Simulation summary

We ran r2SCAN on GaVSe4 in P21212, no. 18 (remark: doubtful: the cells may be in different spin or electronic states, so their differences needn't come from the stated change) and found that its energy relative to the ordered Pnc2 structure is -31.90 meV/atom.